DFT results

1. wurtzite GaN (P63mc), interstitial Fe, charge +3, 5 unpaired electrons: DFT-PBEsol radial distance R of the 3 nearest N atoms from Fe 1.93 angstrom, Fe–N bond-stretching force constant (3 nearest N neighbours) 8.7 eV/Å², radial distance R of the 3 nearest Ga atoms from Fe 2.43 angstrom, Fe–Ga bond-stretching force constant (3 nearest Ga neighbours) 7.1 eV/Å², distance from Fe to each of its 4th through 6th closest Ga neighbors 2.49 angstrom, k_stretch(Fe–Ga) for the 4th–6th nearest Ga 6.0 eV/Å²